Calculated properties

## Fe₃Co₃Zn₂C₂ [P4mm, tetragonal], +2% biaxial strain in the (001) plane
PBEsol results
strain perpendicular to the (001) plane: -0.947 %

## Sr2TiNbO6 [P4/mmm], -1% biaxial strain in the (001) plane
PBE results
strain perpendicular to the (001) plane: 0.583 %

## TiCoCuAl [P4mm, tetragonal], -0.8% biaxial strain in the (001) plane
PBEsol results
strain perpendicular to the (001) plane: 0.937 %

## NaYBi [I4/mmm, tetragonal], -1.5% biaxial strain in the (001) plane
PBE results
strain perpendicular to the (001) plane: 0.640 %

## Ir₅Sn₇ [I4mm, tetragonal], -3% biaxial strain in the (001) plane
PBE results
strain perpendicular to the (001) plane: 2.390 %

## WMoO6 [P4cc], -2.25% biaxial strain in the (001) plane
r2SCAN results
strain perpendicular to the (001) plane: 1.402 %

## Ag₂PbSnTe₄ [I-4, tetragonal], -0.8% biaxial strain in the (001) plane
PBEsol results
strain perpendicular to the (001) plane: 1.157 %

## Co₂NiSi₆ [I4/mmm, tetragonal], -1% biaxial strain in the (001) plane
PBEsol results
strain perpendicular to the (001) plane: 1.220 %